Computed values

- V4ZnInC2 [No. 187]: r²SCAN Re ε_r at 633 nm wavelength 8.7, imaginary part of the dielectric function at 633 nm 26
- CsNa2AlSb2 [No. 72]: r²SCAN+rVV10 occupation n_5p per Cs atom 6.0, DOS-weighted average of E − E_VBM over occupied Cs 5p states -9.93 eV, occupation n_3p per Al atom 2.1, occupation n_5s per Sb atom 1.6, DOS-weighted average of E − E_VBM over occupied Sb 5s states -8.38 eV, occupation n_5p per Sb atom 4.2
- Sr2Pt3GaAl4 [No. 115]: r²SCAN first-neighbor distance r(Pt–Al) 2.55 Å, first-neighbor distance r(Ga–Al) 2.58 Å, first-neighbor distance r(Sr–Al) 3.30 Å
- CsAgFeF6 [No. 62]: r²SCAN+U formation enthalpy -2.4 eV atom⁻¹
- Ba3Au3Zn8 [No. 71]: r²SCAN wavelength of the reflectance dip 490 nm, R at the reflectance dip 47 %
- Y2RhIrZn [Imm2]: r²SCAN volume 20 Å³ per atom
- LaTiIr2Zn [No. 119]: r²SCAN average La Bader charge 1.56 e, average Ti Bader charge 1.40 e, average Ir Bader charge -1.57 e, average Zn Bader charge 0.17 e
- Pu2AsCl2 [No. 164]: r²SCAN+rVV10 calculated band gap of the insulating spin channel 2.18 eV
- Y2SnBi [No. 63]: r²SCAN+rVV10 shear modulus G 34.9 GPa, Young's modulus 88.6 GPa, negative ratio of transverse to axial strain 0.27, ρ_calc 7.18 g/cm^3, incompressibility K 64.0 GPa, universal elastic anisotropy (A_U) 1.9
- Tutton salt Cs2Mn(SeO4)2·6H2O: r²SCAN+U total magnetic moment per atom 0.2 Bohr magnetons per atom
- KPbCeCl6 [No. 163]: r²SCAN+U formation enthalpy -2.1 eV atom⁻¹
- Sr2PdCuSb2 [No. 187]: r²SCAN+rVV10 occupation n_4d per Pd atom 9.5, normalized first moment of the occupied Pd 4d projected density of states about E_F -2.63 eV, occupation n_3d per Cu atom 9.8, normalized first moment of the occupied Cu 3d projected density of states about E_F -2.74 eV, occupation n_5s per Sb atom 1.7, normalized first moment of the occupied Sb 5s projected density of states about E_F -9.29 eV